DFT results

- Ta (No. 229), randomly located fluorine interstitial defects (F_i), mean over directions with stationary atoms, 6.0 defects for every 100 sites of the host lattice: LDA + Kubo-Greenwood on PBEsol geometries (remark: not checked against measurements) residual electrical resistivity 34.1 micro-ohm cm, concentration-normalised residual resistivity of the defects 5.7 μΩ cm per % of sites
- ZB InP, hydrogen–nitrogen defect pair (H_i–N_P), charge 0, spin 1/2, about C3v symmetry, nucleus: In with 4 P at 2.55 to 2.56 Å, 4.07 Å from the atom with the most spin, mean of 3 alike: DD-PBE0 on HSE06 geometries net spin within the atom's Voronoi cell 0.019 electrons
- Mo (No. 229), ordered alloy with Zn substituting for 1 of 16 Mo atoms, Mo15Zn cell in Pm-3m, no net charge, uniaxial-stress tension in [100], other stress components zero: r²SCAN true tensile stress at 15% strain 24.8 GPa
- W(110) with 0.5 ML O in threefold hollows, (2×1), band of the antisymmetric N-C stretch of CH3 bonded to N (mixed with the rock of CH3 bonded to N; one mode per cell) at the reacting site after the step SiMe3(NMe2) → SiMe3* + NMe2*, computational cell 1.1 nm² in area: rev-vdW-DF2 (remark: such values missed their lab check in r2SCAN+rVV10; the product may have lower forms) harmonic frequency 997 cm-1